Simulation summary

We ran HSE06 hybrid DFT on a substitutional ruthenium impurity at the aluminum site in cubic GaAl3P4 in P-43m (an ordered alloy) and found that its q_max (stable charge states) is 1 e.

When gaseous WCl5(OtBu) (name: (tert-butoxo)pentachlorotungsten) is calculated with ωB97M-V//ωB97X-D3(BJ), the weight of Cl-centered 3p orbitals in the vertical-ionization hole orbital is 99 % and the r_rms (ionized orbital, vertical ionization) is 2.1 Å.

When the [Pt(NH2OH)2(H2O)2]2+ cation in aqueous media (square planar, singlet, ligand bound by 2 amine N, protonated at O on N ×2; ligand, in any protonation state: hydroxylamine) is calculated with B3LYP-D4/C-PCM with no outer waters, the Pt–N(amine) bond length is 2.022 Å and the Pt–OH2 bond length is 2.089 Å.

When an In atom (bonded to 5 O and 1 H; to 5 O without the defect; 2.08 Å from the defect) at an O vacancy with one H 3.4 Å away (charge -1; as H on metal; the missing O was bonded to 3 In and 1 Zn; the metals nearest to the vacant site are Zn at 1.6 Å, In at 1.9 Å, In at 1.9 Å, In at 2.8 Å and In at 3.4 Å) in non-crystalline In-Zn oxide of metal composition In:Zn = 1:1 is calculated with r2SCAN meta-GGA (remark: not checked against measurements; a learned potential made the glass; it may ionize in a larger cell; metals trap two of the electrons, and in HSE06 such forms are almost never as stable as charge +1; without the cell's charged background, about 0.2 eV higher per unit of positive charge; with the core hole its sign may differ), the initial-state In 1s core-level binding energy shift relative to the In average in the defect-free film is -0.09 eV and the In 1s binding energy shift in the initial-state approximation, relative to the same atom without the defect is 0.04 eV.